Computed values

* Cd₃BeS₂Te₂ (Pm, #6): HSE06 average of the 4 shortest interatomic distances from the Be site 2.403 Å
* BeCdHg₄Zn₂Te₈ (Cm, #8): r2SCAN average of the 4 shortest interatomic distances from the Be site 2.544 Å
* Be₂Hg₂Se₃Te (Cm, #8): PBEsol average of the 4 shortest interatomic distances from the Be site 2.350 Å